Simulation summary

Nb<sub>4</sub>Au<sub>3</sub> (P6/mmm, No. 191); PET-OMat-S (machine-learned potential); B<sub>0</sub>: 173 GPa
Nb<sub>7</sub>Cr (I4/mmm, No. 139); DFT-PBEsol; lattice parameter along the a axis: 4.550 Å; c-axis lattice parameter: 12.91 Å; mass per unit volume: 8.723 g/cm3; mean distance to the closest neighbouring atom: 2.771 Å